First-principles data

## alpha-Al2O3 in R-3c, Be on Al's site, with the pure elements as reservoirs
hybrid DFT (HSE06) results
remark: not checked against measurements
defect formation energy at mid-gap: 1.81 eV
favoured charge state with the Fermi energy at the middle of the band gap: -1 e
energy of formation for net charge +1 with the electron chemical potential at the VBM: 3.85 eV
energy of formation for net charge 0 with the electron chemical potential at the VBM: 4.66 eV
energy of formation for net charge -1 with the electron chemical potential at the VBM: 5.86 eV

## otherwise H-covered Si0.75Ge0.25(001)-2×1, reaction SiH2Cl2(g) → SiH2Cl* + Cl* (dissociative adsorption) at the two atoms of one dimer (bare Si and bare Si), 2.41 nm² cell
r2SCAN+rVV10 results
remark: not checked against measurements; one random arrangement of the alloy
precursor-state adsorption energy before reaction (negative = bound): -0.37 eV
E$_{rxn}$ (product vs. separated reactants): -2.39 eV

## reaction Ti(N(CH3)2)2* → Ti(N(CH3)2)* + N(CH3)2* on Si/Ti-terminated C54-TiSi2(131) (axes a < b < c)
r2SCAN+rVV10//rev-vdW-DF2 results
remark: the same calculation in rev-vdW-DF2 missed its lab check
reaction barrier measured from the adsorbed reactant: 1.93 eV

## Mo(PF3)5 adsorbed on Si-terminated Mo3Si(110)
r2SCAN+rVV10//rev-vdW-DF2 results
remark: the same calculation in rev-vdW-DF2 missed its lab check; a ligand is bound by another atom than usual
ΔE$_f$ [Mo(s), HF(g), PH$_3$(g), H$_2$(g) reference]: -11.50 eV

## amorphous InGaZnO4, O atom (bonded to 1 Ga and 2 Zn; 3.71 Å from the defect) at an O vacancy holding one H (charge -1; as H on metal; the missing O was bonded to 2 Ga and 1 Zn; nearest metals Ga at 1.6 Å, Zn at 1.6 Å, Ga at 1.9 Å, Zn at 3.6 Å and Ga at 3.8 Å)
DFT (r2SCAN) results
remark: such values missed their lab check; a learned potential made the glass; metals trap two of the electrons, and in HSE06 such forms are almost never as stable as charge +1; includes a lasting rearrangement of the glass
¹⁷O quadrupole coupling constant (C_Q): 6.20 MHz
η$_Q$: 0.33

## oxygen vacancy in 1:2:1 amorphous In-Ga-Zn oxide (In:Ga:Zn cation ratio), number of atoms: 171, sample index: 1
HSE06 (relaxed in HSE06) + transition-state theory with r2SCAN prefactors results
remark: a learned potential made the glass; not checked against measurements
trap-limited defect diffusivity at 100 °C as log10(D in cm²/s), E$_F$ at the CBM, trapping in charge state 0: -21.7
trap-limited defect diffusivity at 200 °C as log10(D in cm²/s), E$_F$ at the CBM, trapping in charge state 0: -17.2
trap-limited defect diffusivity at 300 °C as log10(D in cm²/s), E$_F$ at the CBM, trapping in charge state 0: -14.3
trap-limited defect diffusivity at 400 °C as log10(D in cm²/s), E$_F$ at the CBM, trapping in charge state 0: -12.2

## clean Ge(001)-(2×1) surface, reaction PH3(g) → PH2* + H* (dissociative adsorption; PH2 goes to the Ga atom and H to the Ge atom) at the two atoms of one dimer (bare Ge and bare Ga), cell cross-section 2.56 nm² parallel to the surface
transition-state theory on HSE06-D3(BJ)//r2SCAN+rVV10 results
remark: r2SCAN+rVV10 missed its lab check on barriers; the adsorbed state is at another site
log10[k(300 °C)/s⁻¹], starting from the adsorbed state: 1.6
log10[k(400 °C)/s⁻¹], starting from the adsorbed state: 3.2
log10[k(500 °C)/s⁻¹], starting from the adsorbed state: 4.4

## Cl-capped silicon (100)-(2×1) surface, one Cl on each atom of the dimers, reaction Cl* + Si2H6 → SiH3* + SiH3Cl, cell footprint 1.18 nm²
ωB97M-V//r2SCAN+rVV10 results
remark: not checked against measurements; the gaseous product is hardly bound there
adsorbed-product state energy with respect to the isolated reactants: -0.42 eV

## a 4-atom Ag cluster on TiN(111), with a full layer of O in the places of the next N, lowest heaped or upright form
r2SCAN+rVV10 results
remark: an idealized termination
min. d(Ag–Ag), intracluster: 2.68 Å
min. distance to a surface oxygen atom: 2.27 Å
overall charge state of the cluster from Bader charge analysis: 1.39 e
Hirshfeld-partitioned net spin moment on the supported cluster: 0.0 μ_B
binding energy of the cluster to the surface, relative to the free cluster in the same frozen geometry (positive if bound): 3.52 eV

## Pca2₁ HfO$_2$ with 6.25% Te on the cation sites, zero stress, single Hf$_{30}$Te$_2$O$_{64}$ SQS, single domain, axis 1 ∥ long axis, axis 3 ∥ P (fluorite reference)
DFT (r2SCAN) results
remark: not checked against measurements
piezoelectric coefficient d$_{33}$: -0.8 pm/V
piezoelectric coefficient d$_{31}$: -4.3 pm/V
piezoelectric coefficient d$_{32}$: -1.3 pm/V
piezoelectric coefficient d$_{15}$: -3.4 pm/V
piezoelectric coefficient d$_{24}$: 6.4 pm/V
thin-film piezoelectric coefficient d33,f along c, substrate-clamped: -2.42 pm/V

## Si$_2$N$_2$O in #36, Al-vacancy pair ($\mathrm{Al_{Si}}$–$\mathrm{V_{N}}$), charge -1, spin 1/2, about C1 symmetry, nucleus: N with 3 Si at 1.70 to 1.74 Å, 1.74 Å from the atom with the most spin
PBEsol on HSE06 geometries results
isotropic ¹⁴N hfcc: 25.5 MHz
¹⁴N anisotropic hyperfine constant b (A∥ = a + 2b): 2.11 MHz
¹⁴N quadrupole coupling constant e²qQ/h: -2.02 MHz
net unpaired spin inside the atomic Voronoi polyhedron: 0.049 electrons

## antipolar orthorhombic Pbca HfO$_2$ with a nickel cation fraction of 3.12% and a compensating oxygen-vacancy concentration of 1.56% of O sites, zero pressure, one Hf$_{31}$NiO$_{63}$ SQS
DFT-LDA results
remark: not checked against measurements
energy relative to the polar orthorhombic Pca2_1 phase: -9.7 meV per formula unit

## the gas-phase dissociative ionization e⁻ + SnMe2(OH)2 → SnMe(OH)2 + CH3⁺ + 2 e⁻
r2SCAN-D4//ωB97X-D3(BJ) results
remark: not checked against measurements
thermochemical threshold at 0 K: 12.72 eV

## the gas-phase dissociative ionization e⁻ + SiH2ClI → SiHClI + H⁺ + 2 e⁻
r2SCAN-D4//ωB97X-D3(BJ) results
remark: not checked against measurements
thermochemical threshold at 0 K: 17.17 eV

## gaseous In(hmds)3, hmds: bis(trimethylsilyl)amido
PBE0-D3(BJ) results
total dipole moment: 0.01 D
HOMO level: -6.74 eV
computed HOMO–LUMO gap: 5.91 eV
zero-point vibrational correction: 1804.4 kJ mol⁻¹
S°_298: 1119 J/(mol K)
harmonic wavenumber of the strongest infrared band: 881 cm-1

## the reaction CH3CHCHC* → CH2CHCHC* + H* on Al-terminated γ-TiAl(110)
RPBE//rev-vdW-DF2 results
remark: not checked against measurements
energy of reaction with all species adsorbed separately: 0.09 eV

## rutile (TiO$_2$), Fe at the Ti position ($\mathrm{Fe_{Ti}}$), charge 0, spin 2, about D2h symmetry, nucleus: Ti with 6 O at 1.93 to 1.99 Å, 2.9 Å from the atom with the most spin, mean of 2 alike
DD-PBE0 on HSE06 geometries results
remark: not checked against measurements
quadrupole coupling constant eQV_zz/h for titanium-47: -21.9 MHz

## (Zn, Si)-codoped w-AlN with Zn on 16.7% and Si on 16.7% of cation sites, (0001) film, equibiaxial strain 0%, one SQS realization, cell contents Al$_{32}$Zn$_8$Si$_8$N$_{48}$
r2SCAN+rVV10 results
mean BEC of N perpendicular to c: -2.54 e
mean Born dynamical charge of N along [0001] or [001] (c axis): -2.68 e

## isolated Nb⁰–Cs⁰ atom pair, lowest-energy spin-unrestricted solution found
scalar-relativistic CCSD(T) results
remark: less sure, as one determinant describes the pair poorly; unlike r2SCAN's
number of unpaired electrons (n$_α$ − n$_β$) at r = 2.2 Å: 4
number of unpaired electrons (n$_α$ − n$_β$) at r = 2.4 Å: 4
number of unpaired electrons (n$_α$ − n$_β$) at r = 2.8 Å: 4

## gaseous BMe2(SiCl3), name: dimethyl(trichlorosilyl)borane
CCSD(T)//ωB97X-D3(BJ) results
remark: not checked against measurements
ionisation energy (vertical): 10.18 eV
AIE: 9.24 eV
vertical electron affinity EA_v: 0.37 eV
EA_adiab: 1.02 eV
anion vertical electron detachment energy (VEDE): 1.56 eV

## Cu in #225, free-standing (100) slab, 0.54 nm thick,, 3 monolayers
DFT (r2SCAN) results
relaxed interlayer distance between layers 1 and 2 from the top: 1.744 Å
relaxed interlayer distance between layers 2 and 3 from the top: 1.744 Å

## Sr$_3$Ti$_2$O$_7$:Pb (Ruddlesden-Popper structure, 4 Pb in place of Sr per 2 f.u.), lowest-energy config. found, stress = 0, SG P-1
DFT (PBEsol) results
remark: not checked against measurements; functionals give different space groups
lowest optical phonon frequency at q = 0 (24-atom cell, no non-analytic correction): 39 cm-1
highest Γ-point optical phonon frequency (24-atom cell, without LO-TO splitting): 805 cm-1

## coincidence interface of Rh(111) with O-terminated α-quartz SiO2(0001), coincidence-site match of 13:4 surface cells, θ = 13.9°, SiO$_2$ strain -1.5%, -1.5%
RPBE results
remark: the same calculation in r2SCAN missed its lab check; an idealized interface; the bare oxygen-rich face may have a lower form; the clean interface may be only metastable
adhesion energy: 2.58 J/m^2

## freestanding (101)-oriented tetragonal HfO$_2$ (P42/nmc) thin film with a thickness of 6 cation layers, Miller indices based on a 3.6 × 3.6 × 5.2 Å unit cell, unpassivated, 1 Ca_Hf + 1 V_O per 45 Å² cell, Ca in the first subsurface cation layer
one-shot HSE06 on r2SCAN+rVV10 orbitals and geometries results
remark: the same calculation in r2SCAN+rVV10 missed its lab check; the doped film is only metastable; the doped film is only metastable with the dopants in the middle
segregation energy from the film's middle (negative if favorable): -0.836 eV per Ca